Calculated properties

Calculations on O diffusion along the Σ13 (510)[001] symmetric tilt grain boundary in bcc Mo with DFT-PBEsol (remark: the same calculation in r2SCAN missed its lab check) yield a segregation energy from its most stable site in bulk Mo (negative if bound) of -2.60 eV.